When a C atom (bonded to 3 H and Si; one of 3 alike) of intact adsorbed SiMe3(NEt2) on adsorbate-free Ru(0001) (coverage 0.99 × 10¹⁴ cm⁻²) is calculated with r²SCAN ΔSCF on r²SCAN+rVV10 geometries (remark: not checked against measurements; the hole is probably overscreened in this small cell; a charge-transfer final state, so the main line may lie higher), the core-level C 1s binding-energy shift (relative to C bonded to 3 H and Si in gaseous SiMe3(NEt2), after adding the adsorbate-free surface's work function) is 0.58 eV.

When a single Ta adatom at a close-packed step of Nb(110) is calculated with transition-state theory on r²SCAN+rVV10 with PBEsol's prefactor (remark: this method missed its lab check on barriers; the slab's magnetism may be an artefact), the k_edge per path for hopping along the step foot (T = 25 °C) is 41000 s⁻¹, the k_edge per path for hopping along the step foot (T = 100 °C) is 1.4e+06 s⁻¹, the k_edge per path for hopping along the step foot (T = 250 °C) is 7.8e+07 s⁻¹ and the k_edge per path for hopping along the step foot (T = 400 °C) is 7.2e+08 s⁻¹.

We ran RPBE on rescaled r²SCAN geometries (VASP) on O interstitial at the (111) intrinsic stacking fault in cubic gold (Au) (space group Fm3̄m, cubic) (remark: not checked against measurements) and found that its minimum segregation energy over the fault sites (E_seg < 0 when bound) is -0.015 eV.

We ran LAK on r²SCAN geometries on a Ga atom (bonded to 4 O; 3.06 Å from the defect) at an O vacancy (charge 0; the missing O was bonded to 2 Ga and 1 Zn; nearest metals Ga at 1.6 Å, Ga at 1.9 Å, Zn at 2.6 Å, Ga at 3.0 Å and Ga at 3.1 Å) in amorphous In-Ga-Zn oxide (In:Ga:Zn = 1:2:1) (remark: such values missed their lab check; a learned potential made the glass) and found that its ⁷¹Ga NMR quadrupolar coupling parameter C_Q is 8.8 MHz.

We ran r2SCAN on the complex formed by the sulfur vacancy and an interstitial hydrogen atom in zinc-blende ZnS (charge -1, C2v symmetry, local vibrational mode: the highest of 3, an asymmetric Zn-H-Zn stretch) (remark: the cell may be too small) and found that its fractional contribution of the defect's hydrogen atom to the kinetic energy of the mode is 0.99 and its angle of the mode eigenvector to a ⟨110⟩ axis at the defect's hydrogen atom is 0 deg.

We ran HISS on an O vacancy near the interface of amorphous SiO2 on β-Ga2O3(-201) (5.8 Å into the amorphous SiO2 from interface 2, at a site bonded to 2 Si) (remark: one site in one model; not converged with the cell's size; the same calculation in HSE06 missed its lab check) and found that its effective correlation energy U (negative for negative-U behavior), charge state +1 is -1.50 eV.

We ran harmonic transition-state theory on rev-vdW-DF2 on *SiBr₃N(CH₃)₂ → *SiBr₂N(CH₃)₂ + *Br on Mo₅Si₃(110) (Si-terminated) (remark: this method missed its lab check on barriers) and found that its log10 k_f(200 °C) in s⁻¹ is 9.2, its log10 k_f(300 °C) in s⁻¹ is 9.7, its log10 k_f(400 °C) in s⁻¹ is 10.1, its 300 °C reverse rate constant per site at unit coverages, log10(k/s⁻¹) is -5.5 and its reactive sticking coefficient at 300 °C (log10) is -3.1.

We ran PBEsol on r²SCAN+rVV10 geometries on a KNbO₃(001) thin-film capacitor (polar tetragonal P4mm phase) with Ru-terminated RuAl(001) electrodes at zero bias (short circuit) (16 cation planes thick, ending in NbO₂ below and KO above, CsCl-type RuAl strained to fit the film, abrupt single-domain model) (remark: not checked against measurements; the electrode is strained by up to 5.8%; sensitive to the k-mesh; carriers spilled into the film in r2SCAN+rVV10, so barriers and fields reflect a pinned band edge, not the interface) and found that its Φ_Bn(P↑) − Φ_Bn(P↓), averaged over both interfaces is 0.18 eV.

We ran transition-state theory on r²SCAN+rVV10 on one H atom on free-standing graphene with a 21.8° tilt boundary of pentagons and heptagons (remark: not checked against measurements; bonds of the sheet break open; the atom probably desorbs more easily than it passes; rough, by a factor of ten or more; no tunnelling) and found that its log10 k (k in s⁻¹) for crossing the sheet's penetration barrier at 25 °C, starting from the landing site is -36.1, its log10 ν₀ for crossing through the sheet from the landing site, 25 °C (ν₀ in s⁻¹) is 14.3, its log10 k (k in s⁻¹) for crossing the sheet's penetration barrier at 400 °C, starting from the landing site is -8.5 and its log10 ν₀ for crossing through the sheet from the landing site, 400 °C (ν₀ in s⁻¹) is 13.8.

When the reaction O-WF5* + MeNH2 → O-WF4(NHMe)* + HF (co-reactant's ligand exchange; following O-H* + WF6 → O-WF5* + HF; the grafted W is bonded to one O of the surface) on low-cristobalite SiO₂(101) carrying 4.9 single (Q³) SiOH groups per 100 Å² (cell area 1.63 nm²) is calculated with HSE06-D3(BJ)//r²SCAN+rVV10 (remark: r2SCAN+rVV10 missed its lab check on barriers; a higher saddle may lie on the way), the E_act (adsorbed reactants → TS) is 0.89 eV, the transition state energy E_TS referenced to the non-interacting reactants is -0.05 eV, the reverse activation barrier from an intermediate is 0.83 eV and the overall activation energy (maximum energy increase from any state to any later state, including desorption) is 0.89 eV.

We ran PBEsol on HSE06 geometries on interstitial Pt in zinc-blende GaAs (space group F-43m) (charge +1, spin 1/2, about C1 symmetry, nucleus: As with 1 Pt at 2.36 Å and 3 Ga at 2.44 to 2.75 Å, with the most spin) and found that its ⁷⁵As nuclear quadrupole coupling constant is 48.7 MHz and its Voronoi atomic spin population ρ is 0.295 electrons.

We ran transition-state theory on RPBE//r²SCAN+rVV10 on the reaction AsH3(g) → AsH2* + H* (dissociative adsorption) at two atoms of one trimer (bare As and bare As) on clean InAs(111)B-2×2 (1.92 nm² cell) (remark: r2SCAN+rVV10 missed its lab check on barriers) and found that its log10 of the rate in s⁻¹ per unoccupied site for gas-phase reactant at 1 Torr crossing the barrier at 400 °C is -10.1, its log10 of the rate in s⁻¹ per unoccupied site for gas-phase reactant at 1 Torr crossing the barrier at 550 °C is -7.6 and its log10 of the rate in s⁻¹ per unoccupied site for gas-phase reactant at 1 Torr crossing the barrier at 700 °C is -5.8.

When the etch step CF4(g) → CF3 (on 1 Mg and 1 O) + F (on 1 Mg), with the surface's Mg-O parted (CF4 breaking its C-F bond) on clean MgO(100) surface (cell area 1.41 nm²) is calculated with r²SCAN+rVV10 (remark: not checked against measurements; a lower path may exist), the E_act (adsorbed reactants → TS) is 2.22 eV, the transition state energy E_TS referenced to the free reactants is 1.94 eV, the ΔE‡_rev is 2.59 eV and the overall barrier height (largest energy of any state relative to any preceding state) is 2.22 eV.

When a metal with a share of the trapped electrons at an O vacancy holding one H (charge -1; with two electrons trapped on metals) in amorphous InGaZnO4 of low density (5.24 g/cm³) is calculated with LAK on r²SCAN geometries (remark: such values missed their lab check, which had only other elements; a learned potential made the glass; some sites may ionize in a larger cell; some sites include a lasting rearrangement of the glass; most sites are probably less stable than at charge +1), the ¹¹⁵In NMR quadrupolar coupling magnitude abs(C_Q), averaged over 28 In sites is 299 MHz, the minimum magnitude of the ¹¹⁵In quadrupolar coupling constant C_Q over 28 In sites is 138 MHz, the ¹¹⁵In C_Q magnitude (max. of 28 In sites) is 537 MHz, the ¹¹⁵In C_Q magnitude std. dev. (1σ, 28 In sites) is 94 MHz and the mean absolute ¹¹⁵In NQCC (C_Q) for the 12 sites with 4 O in the first coordination shell is 320 MHz.

When the gas-phase abstraction reaction between Nb(N(CH₃)₂)5 and CH₃ producing Nb(CH₃NCH₂)(N(CH₃)₂)4 plus CH₄ is calculated with PW6B95-D3(BJ)//ωB97X-D3(BJ) (remark: the same calculation in ωB97M-V missed its lab check on activation energies), the enthalpic barrier at 298 K from infinitely separated reactants along the doublet reaction path is 17.3 kJ/mol.

When the reaction Ti(Me2amd)3* + F* → Ti vacancy + TiF(Me2amd)3(g) (Me2amd = N,N'-dimethylacetamidinate) at a top Ti atom (originally bonded to 4 O and 2 F) on fluorinated anatase TiO₂(101) with an F coverage of 10.3 nm⁻² (1.16 nm² supercell) is calculated with HSE06-D3(BJ)//r²SCAN+rVV10 (remark: not checked against measurements; a state may be metastable; crowded by its periodic images), the desorption energy (E_des) of the etch product is 3.40 eV.